Calculated properties

monoclinic Li3RuO4 (No. 13) by PBE → ρ 4.20 g cm⁻³, atomisation energy per atom 4.63 eV per atom
cubic Li2AgAl (No. 216) by PBE → ρ 3.94 g cm⁻³, energy above the convex hull of competing phases -39 meV/atom, atomisation energy per atom 2.55 eV per atom, N(EF) 0.33 per eV per atom